Simulation summary

According to PBEsol, Ba3Hf3P4Sb2 [P-1] has a density of states within about 0.4 eV of the Fermi level of 0.298 states/eV per atom, a shear modulus (Hill average) of 35.07 GPa, a Young's modulus (Hill average) of 89.50 GPa, a highest zone-centre vibration of the computed cell of 313.5 cm⁻¹, an energy of mixing from BaHfP2 and BaHfSb2 in the R-3m structure of 30.87 meV/atom and a Poisson's ratio (Hill average) of 0.276.

At the r²SCAN level, LiScSn2O6 [R3] shows a lowest optical phonon at the zone centre (negative if imaginary) of 173.8 cm⁻¹.

At the PBEsol level, AlAsInP [Cm] (remark: doubtful) shows a static dielectric constant of 13.1.

According to PBEsol, Br4CdI2InTl [C2] has a formation energy of -0.89 eV/atom.

According to r²SCAN, CdO6Ra2Se [Fm-3m] (lattice fixed to that of Ra2ZnSeO6) has a mean distance to the nearest neighbour of 2.071 Å and a mean distance from the Cd site to its 6 nearest neighbours of 2.252 Å.

According to HSE06, N5Sc3Y2 [C2/m] has a calculated band gap of 1.00 eV.

According to PBEsol, IrRuScZr [F-43m] has a bulk modulus of 191 GPa.

According to PBEsol, Au4Ba2InMgZn4 [C2/m] (remark: without LO-TO splitting) has a highest zone-center phonon of 220 cm-1.

At the r²SCAN level, ordered Ge0.1Sn0.9 [R3m] (under biaxial strain of +1.5% in the (0001) plane) shows a lowest optical phonon at the zone centre (negative if imaginary) of 27.79 cm⁻¹.

At the LDA level, Y2SbTe [P4/mmm] (on the lattice of In2SbTe) shows a density of states within about 0.2 eV of the Fermi level of 0.362 states/eV per atom and a mean Fermi velocity of 7.477 10⁵ m/s.

At the HSE06 level, LaPt [P6_3/mmc] shows a volume of 26.6 Å³/atom.

At the PBEsol level, BaScMg2In2 [P-3m1] shows a bulk modulus of 39 GPa.